transition-state theory on rev-vdW-DF2//r²SCAN+rVV10 gives the reaction TiBr4 → TiBr3* + Br* on Cu (111), bare (surface cell area 0.88 nm², p = 10 Pa) (remark: this method missed its lab check on sticking probabilities; a lower path may exist; a structure isn't fully relaxed) a Arrhenius activation energy of the reaction from the adsorbed state (250 °C) of 0.13 eV, a log10 of the rate constant of the reaction from the adsorbed state in s⁻¹ (250 °C) of 11.3, a log10 of the reverse rate constant in s⁻¹ (250 °C) of 10.4 and a log10 of the forward rate per site in s⁻¹, ignoring the reverse reaction (250 °C) of 4.1.

transition-state theory on r²SCAN+rVV10 predicts that the reaction MoO2Cl2 → MoO2Cl* + Cl* at a full inhibitor layer of butanal (bound by butanal → C4H7O* + ½ H2; 5.6 per nm²) on pristine TiN(100) (surface cell area 1.78 nm², p = 10 Pa) (remark: not checked against measurements; from a constrained structure, not a true saddle; the top may be a constrained point on the way into the layer; with estimated vibrations) has a Arrhenius activation energy of the reaction from the adsorbed state (400 °C) of 0.88 eV, a log10 of the prefactor of the reaction from the adsorbed state in s⁻¹ (400 °C) of 12.2, a log10 of the rate constant of the reaction from the adsorbed state in s⁻¹ (400 °C) of 5.6, a log10 of the reverse rate constant in s⁻¹ (400 °C) of 4.1 and a log10 of the forward rate per site in s⁻¹, ignoring the reverse reaction (400 °C) of -3.3.

transition-state theory on ωB97M-V//r²SCAN+rVV10 gives the reaction OH* + aniline → NHPh* + H2O on amorphous SiO2 with 4.1 OH per nm² (1.45 nm² cell, gas at 10 Pa) (remark: r2SCAN+rVV10 missed its lab check on sticking probabilities; one patch of a glass that a learned potential made; the slab has a lower form) a Arrhenius activation energy of the reaction from the adsorbed state (250 °C) of 1.81 eV, a log10 of the rate constant of the reaction from the adsorbed state in s⁻¹ (250 °C) of -5.6, a log10 of the reverse rate constant in s⁻¹ (250 °C) of 9.0 and a log10 of the reaction probability per collision (250 °C) of -12.7.

transition-state theory on HSE06-D3(BJ)//r²SCAN+rVV10 gives the reaction Mo(CO)5* + H2 → Mo(CO)5(H2) (which leaves the surface) on hydroxylated monoclinic ZrO2(-111), with 4.5 bridging OH per nm², carrying the product of Mo(CO)6 → Mo(CO)5* + CO (surface cell area 1.33 nm², p = 10 Pa) (remark: not checked against measurements) a Arrhenius activation energy of the reaction from the adsorbed state (250 °C) of 1.04 eV, a log10 of the rate constant of the reaction from the adsorbed state in s⁻¹ (250 °C) of 2.5, a log10 of the reverse rate constant in s⁻¹ (250 °C) of 10.3, a Arrhenius activation energy of desorption of the gaseous product (250 °C) of 0.71 eV, a log10 of the rate constant of desorption of the gaseous product in s⁻¹ (250 °C) of 11.3 and a log10 of the reaction probability per collision (250 °C) of -10.5.

transition-state theory on rev-vdW-DF2//r²SCAN+rVV10 gives the reaction [C2H3O2]* + Hf(MeCp)2Me2 → Me* + [C2H3O2]Hf(MeCp)2Me (Hf(MeCp)2Me2 = dimethylbis(methylcyclopentadienyl)hafnium) at a full inhibitor layer of acetic acid (bound by AcOH + NH2* → C2H3O2* + NH3; 4.3 per nm²) on amorphous Si3N4 with 4.3 NH2 and 4.3 NH per nm² (1.16 nm² cell, gas at 10 Pa) (remark: not checked against measurements; an unconfirmed saddle; its edge-sharing tetrahedra may be unusually reactive; one patch of a glass that a learned potential made; the slab has a lower form; with estimated vibrations) a Arrhenius activation energy of the reaction from the adsorbed state (250 °C) of 2.47 eV, a log10 of the rate constant of the reaction from the adsorbed state in s⁻¹ (250 °C) of -12.6, a log10 of the reverse rate constant in s⁻¹ (250 °C) of -18.0 and a log10 of the reaction probability per collision (250 °C) of -24.0.

transition-state theory on r²SCAN+rVV10 gives the reaction O-H* + Ru(EtCp)(NC4H4) → O-Ru(EtCp)* + pyrrole (Ru(EtCp)(NC4H4) = (ethylcyclopentadienyl)(pyrrolyl)ruthenium) on amorphous TiO$_{2}$ with 4.1 OH/nm² (surface cell area 1.46 nm², p = 10 Pa) (remark: this method missed its lab check on sticking probabilities; one patch of a glass that a learned potential made; with estimated vibrations) a Arrhenius activation energy of the reaction from the adsorbed state (250 °C) of 1.03 eV, a log10 of the prefactor of the reaction from the adsorbed state in s⁻¹ (250 °C) of 13.2, a log10 of the rate constant of the reaction from the adsorbed state in s⁻¹ (250 °C) of 3.3, a log10 of the reverse rate constant in s⁻¹ (250 °C) of 6.3 and a log10 of the reaction probability per collision (250 °C) of -0.2.

transition-state theory on HSE06-D3(BJ)//r²SCAN+rVV10 predicts that the reaction [C6H6N]* + Hf(NMe2)4 → NMe2* + [C6H6N]Hf(NMe2)3 (Hf(NMe2)4 = tetrakis(dimethylamido)hafnium) at a full inhibitor layer of aniline (bound by aniline + OH* → C6H6N* + H2O; 4.2 per nm²) on Cu$_{2}$O(100) with a bridging OH density of 5.6 nm⁻², as a model of the native oxide on Cu (surface cell area 1.43 nm², p = 10 Pa) (remark: not checked against measurements; a surface atom is drawn up, over an unknown barrier; an inhibitor lifts off the surface, over an unknown barrier; from a constrained structure, not a true saddle; with estimated vibrations) has a Arrhenius activation energy of the reaction from the adsorbed state (250 °C) of 4.48 eV, a log10 of the rate constant of the reaction from the adsorbed state in s⁻¹ (250 °C) of -33.2 and a log10 of the reaction probability per collision (250 °C) of -46.2.

transition-state theory on rev-vdW-DF2//r²SCAN+rVV10 predicts that the reaction Ru(tmm)(CO)3 → C7H5O3Ru* + H* (by C-H scission; Ru(tmm)(CO)3 = tricarbonyl(trimethylenemethane)ruthenium) at a full inhibitor layer of acetylacetone (enol) (bound by Hacac → C5H7O2* + ½ H2; 2.5 per nm²), less one molecule per cell, on Ru (0001), bare (surface cell area 1.57 nm², p = 10 Pa) (remark: not checked against measurements; from a constrained structure, not a true saddle; the rate leaves out the wait in a deeper state, so may be far too fast; the top may be a constrained point on the way into the layer; with estimated vibrations) has a Arrhenius activation energy of the reaction from the adsorbed state (250 °C) of 0.23 eV, a log10 of the rate constant of the reaction from the adsorbed state in s⁻¹ (250 °C) of 10.6, a log10 of the reverse rate constant in s⁻¹ (250 °C) of -7.2 and a log10 of the reaction probability per collision (250 °C) of -1.9.

transition-state theory on r²SCAN+rVV10 predicts that the reaction O-H* + Hf(NO3)4 → O-Hf(NO3)3* + HNO3 on amorphous HfO$_{2}$ with 6.7 OH/nm² (surface cell area 1.19 nm², p = 10 Pa) (remark: this method missed its lab check on sticking probabilities; a lower, reacted state exists; one patch of a glass that a learned potential made) has a Arrhenius activation energy of the reaction from the adsorbed state (250 °C) of 0.99 eV, a log10 of the prefactor of the reaction from the adsorbed state in s⁻¹ (250 °C) of 13.1, a log10 of the rate constant of the reaction from the adsorbed state in s⁻¹ (250 °C) of 3.5, a log10 of the reverse rate constant in s⁻¹ (250 °C) of 9.6 and a log10 of the reaction probability per collision (250 °C) of 0.0.

transition-state theory on rev-vdW-DF2//r²SCAN+rVV10 gives the reaction C4H9* + H2 → C4H10 + H* at a full inhibitor layer of butanethiol (bound by BuSH → C4H9* + S* + ½ H2; 2.7 per nm²) on bare W(110) (1.48 nm² cell, gas at 10 Pa) (remark: r2SCAN+rVV10 missed its lab check on layers' densities and losses; a higher saddle may lie on the way) a Arrhenius activation energy of the reaction from the adsorbed state (250 °C) of 0.15 eV, a log10 of the rate constant of the reaction from the adsorbed state in s⁻¹ (250 °C) of 8.7, a log10 of the reverse rate constant in s⁻¹ (250 °C) of 4.1 and a log10 of the reaction probability per collision (250 °C) of -3.5.

transition-state theory on r²SCAN+rVV10 predicts that the reaction Mo(CO)6 → Mo(CO)5* + CO at a full inhibitor layer of (dimethylamino)trimethylsilane (bound by SiMe3(NMe2) + H* → SiC3H9* + C2H7N; 2.7 per nm²) on amorphous Al$_{2}$O$_{3}$ with 7.2 OH/nm² (surface cell area 1.11 nm², p = 10 Pa) (remark: not checked against measurements; from a constrained structure, not a true saddle; one patch of a glass that a learned potential made; the slab has a lower form; with estimated vibrations) has a Arrhenius activation energy of the reaction from the adsorbed state (250 °C) of 2.11 eV, a log10 of the prefactor of the reaction from the adsorbed state in s⁻¹ (250 °C) of 12.3, a log10 of the rate constant of the reaction from the adsorbed state in s⁻¹ (250 °C) of -8.1, a log10 of the reverse rate constant in s⁻¹ (250 °C) of 12.6 and a log10 of the reaction probability per collision (250 °C) of -19.5.

transition-state theory on r²SCAN+rVV10 gives the reaction MoOCl4 → MoCl4* + O* at a full inhibitor layer of butanethiol (bound by BuSH → C4H9S* + ½ H2; 5.9 per nm²) on Mo (110), bare (surface cell area 1.54 nm², p = 10 Pa) (remark: not checked against measurements; each molecule is taken to wait as the bound ion; from a constrained structure, not a true saddle; the adsorbed precursor is ionized, so this holds only at about one per cell; the inhibitors move aside, over an unknown barrier; the top may be a constrained point on the way into the layer; with estimated vibrations) a Arrhenius activation energy of the reaction from the adsorbed state (400 °C) of 1.20 eV, a log10 of the prefactor of the reaction from the adsorbed state in s⁻¹ (400 °C) of 12.2, a log10 of the rate constant of the reaction from the adsorbed state in s⁻¹ (400 °C) of 3.2 and a log10 of the forward rate per site in s⁻¹, ignoring the reverse reaction (400 °C) of 3.1.